Simulation summary

Compound	Symmetry	Case	Functional	Remark	Result
hydroxylated monoclinic HfO2(-111), with 2.3 terminal OH and 2.3 bridging OH per nm²	-	band of the Hf-O stretch of OH bonded to two Hf (mixed with the bend of OH bonded to two Hf; antisymmetric Hf-O stretch of O bonded to four Hf; the lower in wavenumber of 2 such; one mode per cell) at the reacting site before the step O-H* + O-Hf(OH)3* → (O)2Hf(OH)2* + H2O (earlier: HfCl4 binds at O-H and loses Cl as HCl, then H2O replaces the grafted group's Cl with OH, releasing HCl (three times)), 1.3 nm² cell	r²SCAN+rVV10	less sure, as it couples to atoms that were held	contribution of the assigned motion to the band 34 %
Mo((CH3)3CN)2Cl2* → Mo((CH3)3CN)2Cl* + Cl* on Mo(110) with 11.4 O nm⁻² preadsorbed	-	surface cell area 1.75 nm²	harmonic transition-state theory on r²SCAN+rVV10//rev-vdW-DF2	the same calculation in rev-vdW-DF2 missed its lab check on clean surfaces' barriers; the layer has a lower arrangement that the search missed; the barrier may be too high, as the path starts above the reactants' lowest state; the layer rearranges into a higher form than its reference, and a lower one may exist; may be too fast, as any rise to the separated fragments isn't counted	decadic logarithm of the reactive sticking coefficient at 300 °C in the absence of blocking by the layer 0.0
cubic boron nitride	-	Be–Si complex (Be_B–Si_B), charge 0, atom: N with 2 B at 1.53 Å, 1 Si at 1.65 Å and 1 Be at 1.66 Å, 1.7 Å from the defect	HSE06 ΔSCF on r²SCAN geometries	such values missed their lab check	N 1s core-level binding energy shift from the defect-free crystal -0.54 eV
Mg3CdTe4	P-43m	Nb on Cd's site, an ordered alloy	DD-RSH-CAM	spin-orbit coupling matters here, and is left out; less sure for a partly filled d or f shell; a charge may not be stable	(2+/+) defect level above the top of the valence band 0.29 eV; (2+/+) defect level below the bottom of the conduction band 3.07 eV; (0/-) defect level above the top of the valence band 3.27 eV; (0/-) defect level below the bottom of the conduction band 0.09 eV
wurtzite aluminium nitride	P63mc, #186	Mg–vacancy complex (Mg_Al–v_N), charge +1, spin 1/2, about Cs symmetry, nucleus: Al with 4 N at 1.86 to 1.92 Å, 2.97 Å from the atom with the most spin, mean of 2 alike	PBEsol on HSE06 geometries	rough, as it's sensitive to the k-mesh; the isotropic part lacks core polarization	a_iso(²⁷Al) 10.6 MHz; ²⁷Al anisotropic hyperfine constant b (A∥ = a + 2b) 0.63 MHz
4H-carborundum	-	Ag-for-Si substitution (Ag_Si), 4H polytype, charge 0, spin 3/2, on the hexagonal site of Si, about C3v symmetry, nucleus: Si with 4 C at 1.88 to 1.89 Å, 6.18 Å from the atom with the most spin, mean of 3 alike	HSE	-	local spin population from Voronoi analysis 0.004 electrons; atomic p spin population ρ_p (PAW sphere) 0.002 electrons; N_d↑ − N_d↓ in the atom's PAW sphere 0.001 electrons
2×2 adatom structure of clean Ge(111)	-	reaction Si3H8(g) → Si2H5* + SiH3* (dissociative adsorption; Si2H5 goes to the Ge rest atom and SiH3 to the Ge adatom) at an adatom and the nearest rest atom (bare Ge and bare Ge), 1.66 nm² surface cell	RPBE//r²SCAN+rVV10	r2SCAN+rVV10 missed its lab check on barriers	activation barrier from the adsorbed state 0.85 eV; energy of the transition state above the separated reactants 1.11 eV; reverse barrier 1.57 eV; E_a,overall (largest energy increase from any state to a later one) 1.11 eV
zinc-blende GaAs	F-43m	Ga on As's site next to interstitial H, net spin 0 μB at charge +1 and 1 μB at charge 0	r²SCAN	the spin is unsure; such values missed their lab check	Franck–Condon energy E_FC in final charge state +1, from the ground-state geometry of initial charge state 0 0.06 eV; electron–phonon coupling strength (Huang–Rhys factor) in charge state +1, from the geometry of charge state 0 3.8; effective phonon energy at charge +1, +1/0 configuration coordinate 12 meV; Franck–Condon energy E_FC in final charge state 0, from the ground-state geometry of initial charge state +1 0.10 eV; electron–phonon coupling strength (Huang–Rhys factor) in charge state 0, from the geometry of charge state +1 5.0; effective phonon energy at charge 0, +1/0 configuration coordinate 18 meV
Si2N2O	Cmc21	Al on Si's site next to O on N's site, charge -1, spin 1/2, about C1 symmetry	r²SCAN on HSE06 geometries	this charge is never the stable one	total spin population on the Al atoms 0.00 electrons; total spin population on the N atoms 0.21 electrons; total spin population on the O atoms 0.14 electrons; total spin population on the Si atoms 0.65 electrons
loss of SiH3 from adsorbed SiH3CH3, giving CH3* and SiH3*, on Si-terminated NiSi2(111) already carrying 5.2 CH2CHCH2 per nm²	-	surface cell area 1.15 nm²	optB88-vdW//rev-vdW-DF2	not checked against measurements; the surface itself rearranges; the layer has a lower arrangement that the search missed; the search may have missed a lower arrangement of the layer	reaction energy with each species adsorbed separately 0.20 eV
the reaction cyclo[C(CH2CH2)CHCHCHCH]* → cyclo[C(CHCH2)CHCHCHCH]* + H* on Al/Ru-terminated RuAl(110)	-	-	rev-vdW-DF2	this method missed its lab check	transition-state energy relative to the adsorbed reactant 0.23 eV
amorphous HfO2 on amorphous In3GaZn2O8	-	O atom (bonded to 3 Hf at 2.12 to 2.34 Å; 3.5 Å from the defect's centre; 2.1 Å into the amorphous HfO2 from the interface) at an O vacancy (charge +2; 4.4 Å into the amorphous HfO2 from the interface) in a stack	HSE06 ΔSCF	atoms' shifts narrowly missed their lab check; one small model of the interface; includes a wider rearrangement of the stack; atoms move off their sites; the defect has rebonded away from its first site	O 1s BE shift (reference: mean peak position inside the amorphous HfO2, defect absent) 0.33 eV
Sn-substituted ZrO2 (monoclinic, P21/c) with a Sn cation fraction of 6.25%	-	polar-phase (111) in-plane lattice, ε_∥ = 0%, this phase in its lowest-energy epitaxial orientation, single quasirandom Zr30Sn2O64 supercell	r²SCAN+rVV10	the monoclinic phase is strongly distorted	effective coordination number of Sn 5.9; average bond length of Sn 2.073 angstrom; effective coordination number of Zr 6.2; average bond length of Zr 2.129 angstrom; effective coordination number of O 3.2; average bond length of O 2.129 angstrom
the transition state of the gas-phase abstraction Mo((CH3)3CN)2Cl2 + CH3 → Mo(CH3C(CH2)(CH3)N)((CH3)3CN)Cl2 + CH4	-	doublet path	ωB97X-D3(BJ)	-	imaginary frequency magnitude 1841 cm⁻¹; Hirshfeld fragment charge (first reactant) 0.02 e; net spin population (α − β) on the first reactant moiety 0.51
AlAs (space group F-43m) doped with 6.8×10²⁰ cm⁻³ Sn occupying 3.12% of the Al sublattice	-	neutral dopants arranged periodically, fixed undoped r2SCAN cell, without spin-orbit interaction	TASK on r²SCAN geometries	the same calculation in HSE06 missed its lab check; dopant states pin the Fermi level, so the carrier count is an estimate	computed change in the gap between the host-like VBM and CBM on doping -0.029 eV
single Ir adatom at a B-type step on Ir(111) with Al in every other edge site	-	-	transition-state theory on RPBE with r²SCAN+rVV10's prefactor	the same calculation in r2SCAN+rVV10 missed its lab check on barriers; the adatom is metastable, as it's lower once it enters or rearranges the surface; the added element's arrangement is assumed; the prefactor is assumed, and may be tenfold off	exchange rate per path for step descent at 25 °C 5.3e+08 s⁻¹; exchange rate per path for step descent at 100 °C 2.8e+09 s⁻¹; exchange rate per path for step descent at 250 °C 1.9e+10 s⁻¹; exchange rate per path for step descent at 400 °C 5.5e+10 s⁻¹
TS1 for Si-O hydrolysis of Si(OH)2F-OSi(OH)3 (SiO2 cluster model) in water	-	no further explicit waters, etchant at 1 mol/L, associative path; at this point: Si-O forms	ωB97M-V/SMD//B3LYP-D4	-	Si-O Wiberg bond order (bond to the leaving group) 0.69; IAO partial charge of the central Si 1.97 e; partial charge on the leaving oxygen from intrinsic atomic orbital analysis -1.02 e; WBI of the forming Si–O bond 0.21
amorphous multicomponent oxide with In, Ga and Zn cations in a mole ratio of 1:2:1	-	H atom (neighbours Zn at 1.69 Å (which has 4 O), Ga at 1.88 Å (4 O); nearest O at 2.47 and 2.49 Å) at interstitial H (charge -1; as H on metal; nearest metals Zn at 1.7 Å, Ga at 1.9 Å, Zn at 2.4 Å, Ga at 2.5 Å and In at 3.4 Å)	r²SCAN	such values missed their lab check, which had only other elements; a learned potential made the glass; usually not the lowest form at this charge	²H quadrupole coupling constant C_Q -0.038 MHz; electric field gradient asymmetry parameter 0.89
the gas-phase ligand exchange WOCl4 + In(CH3)3 → WO(CH3)Cl3 + In(CH3)2Cl	-	-	r²SCAN-D4//ωB97X-D3(BJ)	not checked against measurements	Δ_rH(298 K) -57.4 kJ/mol
amorphous oxide of In and Zn in the atomic ratio 2:1	-	In atom (bonded to 4 O at 2.05 to 2.08 Å), defect-free, melt-quenched sample 7	LAK on r²SCAN geometries	such values missed their lab check, which had only other elements; a learned potential made the glass	¹¹⁵In NQCC (C_Q) 170 MHz
α-aluminium oxide	-	C–C complex (C_Al–C_Al), charge +4, Ci symmetry, local vibrational mode: the 3rd highest of 6, shared by the defect's C and C	r²SCAN	its lab check passed, but had no case like this	harmonic wavenumber ν̃ 1308 cm⁻¹; ω_harm (both defect ¹²C → ¹³C) 1270 cm⁻¹
wolfram (W)	Im-3m, #229	random substitution of tungsten by nickel, 12.0 for every 100 atomic sites of the perfect crystal	GGA-PBEsol	-	typical nearest-neighbor distance d(Ni–Ni) 2.97 angstrom; typical d_NN(Ni→W) 2.63 angstrom; typical nearest-neighbor distance d(W–W) 2.66 angstrom
amorphous In-Ga oxide (In:Ga = 2:1)	-	O atom (bonded to 3 In and 1 Ga; 3.10 Å from the defect) at interstitial H (charge +1; as a hydroxyl; nearest metals In at 2.5 Å, In at 2.5 Å, In at 2.8 Å, In at 3.0 Å and In at 3.1 Å)	r²SCAN	such values missed their lab check; a learned potential made the glass; the sign means little, as η is near 1	C_Q (e²qQ/h) of ¹⁷O 2.87 MHz; electric field gradient asymmetry parameter 0.96
a single Na adatom on monolayer 1T-ZrS2	-	-	transition-state theory on PBEsol with r²SCAN+rVV10's prefactor	the same calculation in r2SCAN+rVV10 missed its lab check on barriers	hop frequency per pathway in the easiest direction at 25 °C 1.5e+10 s⁻¹; hop frequency per pathway in the easiest direction at 100 °C 4.3e+10 s⁻¹; hop frequency per pathway in the easiest direction at 250 °C 1.4e+11 s⁻¹